{"compound": "hexagonal Re3Se2Te4", "space_group": "P-6m2", "method": "HSE06", "remark": "doubtful: it includes the strain energy of another functional's geometry", "ΔEf [eV per atom]": 0.06}